Q: What does HSE06 on r2SCAN+rVV10 geometries give for osmium-doped 2H-MoS₂ (P63/mmc) at a doping level of 7.7×10²⁰ atoms/cm³ (4.17% Mo-site substitution) (bulk layered crystal, periodic array of neutral dopants, at the undoped r2SCAN+rVV10 lattice, site symmetry mm2, no spin-orbit coupling) (remark: not checked against measurements; the valence band edge is ill-defined)?
A: The calculated mean in-gap impurity-band position ⟨EIB⟩ − E_VBM is 0.25 eV, the calculated lower edge of the in-gap impurity band relative to the VBM is 0.13 eV, the calculated highest energy of the in-gap dopant band relative to the VB edge is 0.31 eV, the occupied fraction of the impurity-derived gap states is 100 %, the degree of localisation on Os of the impurity band in the gap is 22 % and the weight on the first coordination shell of Os of the impurity band (IB) within the bandgap is 12 %.

Task: estimate the DFT-LDA result for vacancy-compensated Ga-doped zinc-blende ZnO (Ga on 8.33% and vacancies on 4.17% of cation sites) (stress-free, one quasi-random Zn42Ga4O48 cell) (remark: the same calculation in HSE06 missed its lab check).
Answer: calculated E_gap (counting any defect levels) 0.59 eV

Task: estimate the BEEF-vdW on rescaled rev-vdW-DF2 geometries result for Ge substituting for one Co atom at a depth of 3.8 Å in Co/Si-terminated CoSi₂(110) (remark: the same calculation in rev-vdW-DF2 missed its lab check on pure metals).
Answer: energy to replace one cobalt atom with germanium, using solid germanium and ferromagnetic solid cobalt as reservoirs 2.48 eV

Task: estimate the RPBE result for Cr at the coincidence interface of Cu(111) with Ta-terminated WC-type TaN(0001) (one solute atom per 0.66 nm², matched at 4:3 surface cells, rotated by 30°, TaN strained by -0.6% and -0.6%) (remark: the same calculation in r2SCAN missed its lab check; an idealized interface, with no sites tried inside the TaN; the conductor would break within itself first).
Answer: Rice-Wang strengthening energy per solute atom (positive = strengthening, negative = embrittling), solute remaining on the Cu surface 0.26 eV

Q: What does HISS give for a Ga vacancy defect complexed with an interstitial H atom in monoclinic Ga₂O₃ (on the Ga site with 4 O neighbours at a mean 1.84 Å, net spin 1 μB at charge -1 and 0 μB at charge -2, in a metastable form at charge -2) (remark: such values missed their lab check)?
A: The relaxation energy in charge state -1, from the equilibrium geometry of charge state -2 is 1.40 eV, the dimensionless Huang–Rhys coupling constant S for the defect relaxing in charge state -1 from its charge -2 geometry is 33, the effective vibrational energy ħΩ of the charge -1 state along the -1/-2 configuration coordinate is 37 meV, the relaxation energy in charge state -2, from the equilibrium geometry of charge state -1 is 1.43 eV, the dimensionless Huang–Rhys coupling constant S for the defect relaxing in charge state -2 from its charge -1 geometry is 31 and the effective vibrational energy ħΩ of the charge -2 state along the -1/-2 configuration coordinate is 41 meV.

Q: What does r2SCAN+rVV10 give for wurtzite ZnO with Ga on 12.5% of the cation sites and compensating vacancies on 6.25% of the cation sites (stress-free, one quasi-random Zn39Ga6O48 cell) (remark: the same calculation in HSE06 missed its lab check)?
A: The calculated E_gap (counting any defect levels) is 1.23 eV.

Q: What does HSE06 hybrid DFT give for a Hf atom (bonded to 7 O at 2.00 to 2.31 Å; 2.4 Å from the defect's centre; 1.4 Å into the amorphous HfO2 from the interface) at an O vacancy with added 2 H (charge +4; 0.5 Å into the amorphous InGaZn4O7 from the interface) in a stack of amorphous HfO₂/amorphous InGaZn₄O₇ heterostructure (remark: one small model of the interface; includes a wider rearrangement of the stack; an unsure alignment; atoms move off their sites; the passivant doesn't stay bonded at the defect; the defect has rebonded away from its first site)?
A: The q_IAO(Hf) in the ground state is 1.57 e.

Task: estimate the r2SCAN on HSE06 geometries result for Ga incorporated on the Sn sublattice complexed with Zn incorporated on the Sn sublattice in cassiterite (SnO₂) (charge -2, spin 1/2, about Cs symmetry, nucleus: Sn with 6 O at 2.06 to 2.07 Å, 4.82 Å from the atom with the most spin, mean of 2 alike).
Answer: net spin within the atom's Voronoi cell 0.000 electrons